Simulation summary

Task: estimate the PBE result for GaInTe₄Zn (I4̄, #82).
Answer: hole effective mass (harmonic mean over directions) 0.196 mₑ, G_Hill 16.11 GPa, Young's modulus E in the Hill approximation 40.23 GPa, elastic constant C11 41.76 GPa, elastic constant C12 23.08 GPa and elastic constant C13 17.73 GPa

Q: What does PBEsol give for the point defect Zr_Sc (site 1 of 2) in h-MnO₃Sc (1-in-6 replacement)?
A: The substitution energy is 0.25 eV.

Task: estimate the LDA result for Al₄GaSb₅ (Imm2, #44) (remark: doubtful: it includes the strain energy of another functional's geometry).
Answer: E_f -0.13 eV/atom

Q: What does PBEsol give for the TiZr (101̄0) surface (P3̄m1, #164) (10.5-Å-thick slab)?
A: The average DOS within approximately ±0.2 eV of the Fermi level is 1.509 states/eV per atom.

Q: What does PBE give for the GeSiSn (010) surface (Cm, #8) (H-passivated thin film, t = 6.3 Å)?
A: The ionisation energy is 4.77 eV.

Q: What does PBEsol give for AgCo (P6̄m2, #187)?
A: The magnetic moment per atom is 0.84 Bohr magnetons per atom.

Q: What does PBEsol give for the point defect Fe_Sn in GeSe₄Sn (I4̄, #82) (1-in-5 replacement)?
A: The total spin moment ms of the cell is 4 μ_B and the maximum atom-resolved spin moment is 3.017 μ_B.

Task: estimate the SevenNet-0 (machine-learned potential) result for Al₃As₄Ga₅N₃Sb (P3m1, #156).
Answer: G_Hill 15.04 GPa, Young's modulus E in the Hill approximation 41.88 GPa, elastic constant C11 80.36 GPa, elastic constant C12 57.61 GPa, elastic constant C13 53.10 GPa and elastic constant C33 97.03 GPa

Task: estimate the PBE result for a thin (001)-oriented layer of Fe₂NiO₃ (with a thickness of about 13 Å).
Answer: WF 3.92 eV

Task: estimate the r2SCAN result for the neutral point defect Nbᵢ in NbP (I4₁md, #109) (36-atom supercell, P-rich conditions).
Answer: E_form 8.37 eV

Q: What does PBE give for the rock-salt CTi (001) surface (12.9-Å-thick slab)?
A: The surface formation energy is 1.68 J/m2.
As measured, CTi (Fm-3m) has a mean surface energy of 1.19 J/m² (polycrystal).

Q: What does r2SCAN give for a thin (110)-oriented layer of CoFe (around 10 angstroms thick, outermost iron swapped out for platinum)?
A: The magnetic moment per atom is 1.90 Bohr magnetons per atom.

Q: What does PBEsol give for Pt₂Si₂Y (P4/nmm, #129) (remark: doubtful: the average over energy may be far from the value at the Fermi level itself, and can even change the other way)?
A: The average DOS within approximately ±0.4 eV of the Fermi level is 0.454 states/eV per atom.

Q: What does MS2 give for Si2GeC (P-4m2) (remark: doubtful: the cell and its end members may not have kept one structure)?
A: The energy of mixing ΔE_mix (reference states: SiGe and SiC, both in space group F4̄3m) is 450.6 meV atom⁻¹.

Task: estimate the PET-OMAD-S (machine-learned potential) result for the IrPtSi₂ (100) surface (Pmn2₁, #31) (7.1-Å-thick slab).
Answer: surface formation energy 2.05 J/m2

Task: estimate the PBE result for Mo₃O₁₂W (Pm, #6).
Answer: theoretical largest eigenvalue gap in the neighborhood of the Fermi level 1.330 eV and theoretical E_LUMO − E_HOMO 1.330 eV

Task: estimate the r2SCAN result for HfTe₄V (P2/m, #10).
Answer: average DOS within approximately ±0.2 eV of the Fermi level 0.330 states/eV per atom, spin polarization P close to the Fermi level 43.22 % and maximum atom-resolved spin moment 1.754 μ_B

Task: estimate the PBE+D3(BJ) result for AlCu (R-3m).
Answer: average DOS within approximately ±0.4 eV of the Fermi level 0.327 states/eV per atom

Q: What does PBE give for the neutral point defect Ir_Ti in A15 IrTi₃ (Pm3̄n, #223) (32-atom supercell, Ir-rich conditions)?
A: The E_form is -2.22 eV.

Q: What does SevenNet-l3i5 (machine-learned potential) give for the (010) surface of SnGeSiN4 (P21/m) (7.8 Å film)?
A: The surface formation energy is 1.62 J/m2.

Task: estimate the PET-OMat-S (machine-learned potential) result for CoAgCu2Al6 (P3m1).
Answer: V/N 15.3 A^3/atom

Q: What does PBE+D3(BJ) give for the neutral point defect S_Ga (site 3 of 4) in Ga₄SSe₂Te (P3m1, #156) (supercell of 32 atoms) (remark: doubtful: the moment doesn't fit the electron count, so bands are partly filled on this k-mesh)?
A: The theoretical largest eigenvalue gap in the neighborhood of the Fermi level is 0.598 eV and the theoretical E_LUMO − E_HOMO is 0.000 eV.

Q: What does vdW-DF-C09 give for the Al₂N₅Sc₃ (100) surface (C2/m, #12) (13.9-Å-thick slab)?
A: The CBM depth below vacuum is 3.62 eV.

Q: What does SevenNet-0 (machine-learned potential) give for the CuTa (101̄0) surface (R3̄m, #166) (6.4-Å-thick slab)?
A: The surface formation energy is 1.42 J/m2.

Q: What does PBE+D3(BJ) give for SbScSe₂Te (R3m, #160)?
A: The V/N is 26.2 A^3/atom.

Task: estimate the PBEsol result for In5Al3AsPSb6 (Pm).
Answer: crystallographic density Dx 5.108 g/cm³, mean nearest-neighbour distance 2.621 Å, unit cell dimension a 8.852 Å, cell parameter along the b axis 4.408 Å, c-axis lattice parameter 12.43 Å and conventional unit cell angle β 90.05 deg

Q: What does PBE+D4+SOC give for the point defect P_Te (site 1 of 5) in a sheet of BiSb₃SeTe₅ (doped with 20% phosphorus) (remark: doubtful)?
A: The WF is 5.02 eV.

Q: What does HSE06@PBE give for an atomically thin sheet of LiO₂Sb (P4mm, #99) (2-layer slab) (remark: doubtful)?
A: The ionisation energy is 5.55 eV.

Task: estimate the r2SCAN result for CHf₄N₃ (Pm3̄m, #221).
Answer: transverse sound velocity vt of the polycrystalline aggregate 3.671 km s⁻¹ and elastic-constant Debye temperature TD 531.7 K

Q: What does PBEsol give for ZrMoN2 (P3m1) (under -0.5% of biaxial strain in the (0001) plane (on the ordered crystal's own axes))?
A: The unit cell dimension a is 2.964 Å and the c-axis lattice parameter is 5.610 Å.

Task: estimate the PBEsol result for Bi substituting for Ge in Ta2W3Ge2Si8 (Fmm2) (25% Bi).
Answer: average DOS within approximately ±0.4 eV of the Fermi level 0.261 states/eV per atom

Q: What does PBE give for δ-WN (P-6m2)?
A: The average DOS within approximately ±0.2 eV of the Fermi level is 0.498 states/eV per atom and the average electron speed at the Fermi level is 7.207 10⁵ m/s.